First-principles data

## hydroxylated monoclinic HfO2 (-111) facet with 2.3 terminal OH and 2.3 μ-OH groups per nm², Ta atom (in C6H19N3OTa; bonded to O and 3 N, and to 2 O of the surface) of the adsorbed product of the step O-Ta(NMe2)4* + H2O → O-Ta(NMe2)3(OH)* + HNMe2 (earlier: Ta(NMe2)5 binds at O-H and loses NMe2 as HNMe2), coverage = 0.76/nm2
PBEsol ΔSCF on r²SCAN+rVV10 geometries results
remark: not checked against measurements; the product may have lower forms; less sure for a transition metal in a compound
core-level Ta 4f7/2 binding-energy shift relative to Ta bonded to 5 N in gaseous Ta(NMe2)5: 1.17 eV

## Cl interstitial in an amorphous Ga-Zn mixed oxide (Ga:Zn = 1:2 by moles of metal), site where it relaxes to chloride at q = -1, with Cl–Zn bonds of 2.30 and 2.38 Å, Fermi level at the CBM, referenced to ½Cl2
HSE06 (relaxed in HSE06) results
remark: a learned potential made the glass; not checked against measurements; one site in one model; may include the glass's own relaxation; includes a lasting rearrangement of the glass
formation energy at charge -1: -1.71 eV

## cyclo[C(CH2C)CHCHCHCH]* → CHCHCHCHCCH2C* on Ir(100)
r²SCAN+rVV10//rev-vdW-DF2 results
remark: not checked against measurements
ΔrE for separately adsorbed species: 0.20 eV

## aluminum nitride (AlN), nearest-neighbor Ti_Al–Ge_Al pair, charge -2, atom: N with 3 Al at 1.79 to 1.98 Å and 1 Ti at 1.89 Å, 1.9 Å from the defect
DFT (r2SCAN) results
ground-state partial charge on nitrogen from Bader analysis: -2.16 e
Bader charge difference Δq of N (defective minus pristine crystal): 0.25 e

## amorphous 3:1:2 indium-gallium-zinc oxide, Zn atom (bonded to 4 O; 3.71 Å from the defect) at an O vacancy with one H 4.0 Å away (charge -1; as H on metal; the missing O was bonded to 2 In and 2 Zn; the metals nearest to the vacant site are In at 1.3 Å, In at 1.7 Å, In at 2.8 Å, Zn at 3.8 Å and Ga at 3.8 Å)
LAK on r²SCAN geometries results
remark: such values missed their lab check; a learned potential made the glass; metals trap two of the electrons, and in HSE06 such forms are almost never as stable as charge +1
C_Q(⁶⁷Zn): -29.7 MHz

## F-43m GaP host with magnesium incorporated at 3.12% of the gallium lattice positions (7.7×10²⁰ cm⁻³), regularly spaced neutral dopants, constrained to the pristine r2SCAN cell, no SO coupling
DFT (r2SCAN) results
remark: not checked against measurements
EV − EF (undoped host with the same number of holes in jellium): 0.215 eV

## clean Ta-terminated θ-TaN(0001), ordered monolayer of the amine C12H27N (R-NH2 → RNH2*, R = dodecyl), molecular coverage 3.84 nm⁻², 2 per periodic cell
BEEF-vdW on rev-vdW-DF2 geometries results
remark: not checked against measurements
WF of the uncoated surface: 5.25 eV

## (0001) face of beta-Si3N4 bearing 6.0 NH2 and 6.0 NH species per square nanometre, surface N atom (bonded to H and Si, and to Zr of the adsorbate; accepting an H bond from N, donating an H bond to N; 0.1 Å above the adsorbate-free surface's top heavy atom) beside the adsorbed product of the step N-H* + Zr(NEtMe)4 → N-Zr(NEtMe)3* + HNEtMe, coverage = 0.67/nm2
HSE06 ΔSCF on r²SCAN+rVV10 geometries results
remark: its lab check passed, but had no case like this; the product may have lower forms
N 1s binding energy (referenced to the vacuum level of the adsorbate-free surface, calibrated to one measured line): 400.23 eV
N 1s core-level shift with respect to the substrate line: -0.21 eV

## ZB Zn0.67Mg0.33O containing zirconium dopants on 2.08% of cation sites and compensating cation vacancies at a site fraction of 2.08%, unstressed, disorder represented by a single Zn30Mg16ZrO48 quasirandom cell
DFT (LDA) results
remark: not checked against measurements
total energy relative to the wurtzite structure: 39.6 meV per formula unit

## bixbyite indium oxide in Ia-3, nearest-neighbor Zn_In–C_O pair, charge +3, on the In site with 6 O at 2.13 to 2.23 Å, atom: O with 1 C at 1.29 Å and 2 In at 2.28 to 2.35 Å, 1.3 Å from the defect
r²SCAN ΔSCF results
remark: such values missed their lab check
O 1s BE shift vs. pristine crystal: 3.40 eV
O 1s BE shift due to initial-state effects, relative to the perfect lattice: 2.79 eV
final-state contribution to the O 1s core-level shift relative to the perfect crystal: 0.61 eV

## an O vacancy with added 2 H near the interface of Al2O3 on 4H-SiC(0001), 0.8 Å into the amorphous Al2O3 from interface 1, the Si face, (0001), of 4H-SiC against Al2O3
hybrid DFT (HSE06) results
remark: one site in one model; the passivant doesn't stay bonded at the defect
net magnetic moment (spin only) in charge state +4: 0.00 μB

## AlGa7As8 in F-43m, Zn_Ga, ordered alloy, 24g site, CN = 4 (As), mean bond 2.46 Å
r²SCAN with HSE06 band edges + a hydrogenic model with r²SCAN's band mass results
remark: spin-orbit coupling matters here, and is left out; this method missed its lab check
trap level Et − Ev (−/0): 0.04 eV
trap depth Ec − Et (−/0): 1.45 eV

## the reaction H2* → 2 H* on Al/Ir-terminated IrAl(110) precovered with 4.9 I per nm², 1.02 nm² cell
harmonic transition-state theory on optB88-vdW//rev-vdW-DF2 results
remark: the same calculation in rev-vdW-DF2 missed its lab check on clean surfaces' barriers; it may split as it lands
lg(k_fwd/s⁻¹) at 200 °C: -1.3
lg(k_fwd/s⁻¹) at 300 °C: 0.7
lg(k_fwd/s⁻¹) at 400 °C: 2.1

## product complex for the gas-phase ligand-exchange reaction RhF6 + SiCl4 → RhClF5 + SiCl3F, S = 3/2
ωB97X-D3(BJ) results
entropy change from the isolated reactants at 298 K and 1 bar: -118.5 J/(mol K)
overall charge on the first reactant's atoms by Hirshfeld (stockholder) partitioning: -0.47 e
excess of spin-up over spin-down electrons on the first reactant's atoms: 2.02

## β-gallium oxide, Cd_Ga, on Ga bonded to 6 O at 2.00 Å on average, magnetization 2 μB per cell at charge +1 and 1 μB per cell at charge 0
DFT (r2SCAN) results
remark: such values missed their lab check
energy of the effective phonon mode at charge +1, 1D configuration coordinate for the +1/0 transition: 31 meV
relaxation energy in charge state 0, from the equilibrium geometry of charge state +1: 0.51 eV
Huang–Rhys factor S for relaxation in charge state 0 from the geometry of charge state +1: 9.5
energy of the effective phonon mode at charge 0, 1D configuration coordinate for the +1/0 transition: 37 meV
PL band width W(0 K) for electron capture by the +1 state: 0.41 eV

## gas-phase dissociative electron attachment e⁻ + Zr(vinyl)(NMe2)3 → Zr(NMe2)3⁻ + C2H3
B2GP-PLYP-D3(BJ)//ωB97X-D3(BJ) results
remark: not checked against measurements
minimum energy thermochemically required for the reaction at 0 K: 3.43 eV

## bilayer of CdI2-prototype CaCl2 with antiparallel layers sliding from the AbC AcB to the AbC BaC stacking, stacking listed bottom to top, anions in uppercase
HSE06-D3(BJ) on r²SCAN+rVV10 geometries results
remark: not checked against measurements
change in the vacuum-to-vacuum electric potential difference, top minus bottom: 134.9 mV
2D ferroelectric polarization (half the magnitude of the out-of-plane dipole change per area on switching): 0.597 pC/m

## water-solvated [Cu(H2PO2)(H2O)2] complex, T-shaped, singlet, ligand bound by 1 O; ligand, in any protonation state: hypophosphite
B3LYP-D4/C-PCM with 12 explicit outer waters results
mean copper–ligand oxygen bond length: 1.929 Å
mean Cu–O(H2O) bond length: 2.171 Å
number of H-bonds donated to outer-shell waters: 4
number of H-bonds accepted by the solute from the outer waters: 6

## bare MgO(100), C atom (bonded to 3 H and Si; one of 2 alike) of intact adsorbed SiMe2(NMe2)2, coverage 0.71 per nm²
PBEsol ΔSCF on r²SCAN+rVV10 geometries results
remark: its lab check passed, but had no case like this
C 1s binding energy (referenced to the vacuum level of the adsorbate-free surface, calibrated to one measured line): 289.48 eV

## gallium zinc oxide (amorphous, 1 Ga per 1 Zn), O atom (neighbours Ga at 1.81 Å (which has 4 O), Zn at 1.91 Å (4 O), Zn at 1.96 Å (4 O); 2.28 Å from the defect) at an O vacancy (charge +2; the missing O was bonded to 2 Ga and 1 Zn; nearest metals Ga at 2.0 Å, Ga at 2.1 Å, Zn at 2.1 Å, Ga at 2.2 Å and Ga at 3.2 Å)
LAK with a full core hole on r²SCAN geometries results
remark: such values missed their lab check; a learned potential made the glass; includes a lasting rearrangement of the glass
oxygen K-edge absorption threshold shift ΔE relative to the same atom in the absence of the defect: -1.04 eV
O K-edge absorption centroid shift relative to the same atom without the defect: 0.07 eV

## the reaction cyclo[CH2CH2CH2CH2CH2]* → cyclo[CH2CH2CH2CH2CH]* + H* on Al-terminated Ni2Al3(10-11)
r²SCAN+rVV10//rev-vdW-DF2 results
remark: the same calculation in rev-vdW-DF2 missed its lab check
activation energy from the adsorbed reactant: 1.00 eV
transition-state energy relative to the gas-phase reactant: 0.59 eV

## conversion of one adsorbed H2O2 to 2 adsorbed OH species on the molybdenum (110) surface precovered by CH2CHCH2 at an areal density of 2.7 per nm², surface cell area 1.12 nm²
harmonic transition-state theory on RPBE//rev-vdW-DF2 results
remark: no saddle, as the path falls straight to the products; may be too fast, as any rise to the separated fragments isn't counted; a reactant or product has no intact minimum
log10 of the reverse rate constant in s⁻¹ at 300 °C, per site at unit coverages: -26.9

## MgZnSe2 in P-4m2, interstitial P, an ordered alloy
r²SCAN+rVV10 results
phosphorus Bader net charge at a total defect charge of +1: -0.13 e
phosphorus Bader net charge at a total defect charge of 0: -0.57 e
phosphorus Bader net charge at a total defect charge of -1: -1.01 e

## indium gallium oxide (amorphous, 1 In per 1 Ga), O atom (bonded to 3 In and 1 Ga; 3.65 Å from the defect) at an O vacancy with one H 3.2 Å away (charge -1; as H on metal; the missing O was bonded to 1 In and 2 Ga; the metals nearest to the vacant site are In at 1.7 Å, Ga at 1.7 Å, Ga at 2.2 Å, Ga at 2.6 Å and Ga at 3.5 Å)
HSE06 on r²SCAN geometries results
remark: such values missed their lab check; a learned potential made the glass; metals trap two of the electrons, and in HSE06 such forms are almost never as stable as charge +1; includes a lasting rearrangement of the glass
C_Q (e²qQ/h) of ¹⁷O: 2.89 MHz